Simulation summary

Ba2PCl [R-3m] by HSE06 => calculated bandgap 1.83 eV
K3Er2IrS6 (potassium erbium iridium sulfide) [C2/m], (10-1) surface plane by r²SCAN => surface energy γ 0.45 J m-2
Ti3Cr2Si3 [P63/mcm] by r²SCAN => bulk modulus 147 GPa
Ba(OH)I [Pnma] by r2SCAN+rVV10 => bulk modulus 25 GPa